Calculated properties

1. β-SiC, carbon-site chlorine, defect charge +2, spin magnetic moment 1 μ_B: r2SCAN displacement of Cl from the lattice site 0.00 Å